First-principles data

rMS-RPBEl run on Al5 As5 Ga1 Sb1 [Pmm2, No. 25], under +4.5% shear between [100] and [010] (remark: doubtful) finished: mean electron effective mass = 0.19 m_e
MACE-MPA-0 (machine-learned potential) run on Ca1 In2 Ir2 [I4/mmm, No. 139], initial structure: I4/mmm finished: volume = 22 Å³/atom
HLE17 run on C8H8O2Te2 [P-1], at 6 GPa finished: density of states within about 0.4 eV of the Fermi level = 0.087 states/eV per atom
PET-OMat-S (machine-learned potential) run on Fe7 Mn3 Ni3 Pd1 [P4mm, No. 99] finished: lowest optical phonon at the zone centre (negative if imaginary) = 49.52 cm⁻¹
HSE06 run on Al2 As5 B1 Ga2 [R3m, No. 160] finished: theoretical smallest direct gap = 0.913 eV
HSE06 run on Al1 Bi1 Ca2 O6 [I4/m, No. 87] finished: formation energy = -2.3 eV/atom
PET-OMat-S (machine-learned potential) run on CdMnSe2 [Cm], -1.6% biaxial strain in the (001) plane finished: volume = 27 Å³/atom
mTASK run on Be2Zn3Se5 [R3m] finished: mean electron effective mass = 0.22 m_e